Within LAK on r2SCAN geometries, an O atom (neighbours Ga at 1.94 Å (which has 5 O), Zn at 2.06 Å (4 O), In at 2.25 Å (5 O), In at 2.31 Å (5 O); 2.73 Å from the defect) at an O vacancy holding one H (charge +1; as H on metal; the missing O was bonded to 3 In and 1 Zn; nearest metals Zn at 2.0 Å, In at 2.0 Å, In at 2.7 Å, In at 3.1 Å and Ga at 3.3 Å) in a-InGaZnO$_4$ (cooling rate 3 K/ps) (remark: such values missed their lab check; a learned potential made the glass) is found to have an electric quadrupole coupling constant C_Q of the O-17 nucleus of -2.84 MHz and a quadrupolar asymmetry parameter η$_Q$ of 0.62.